Compound & Case & Functional & Remark & Initial-state ΔBE(In 1s) vs. the In mean in the defect-free film [eV] & Initial-state chemical shift of the In 1s XPS binding energy from the same atom's defect-free value [eV] \\
\hline
InGaZnO$_{4}$ with an amorphous structure & In atom (bonded to 6 O; 3.69 Å from the defect) at an O vacancy holding one H (charge -1; as H on metal; the missing O was bonded to 1 In, 1 Ga and 1 Zn; nearest metals In at 1.5 Å, Ga at 1.6 Å, Ga at 2.6 Å, Ga at 3.5 Å and Ga at 3.6 Å) & r²SCAN & not checked against measurements; a learned potential made the glass; the structure isn't a minimum in HSE06; metals trap two of the electrons, and in HSE06 such forms are almost never as stable as charge +1; without the cell's charged background, about 0.2 eV higher per unit of positive charge; with the core hole its sign may differ & -0.14 & -0.04 \\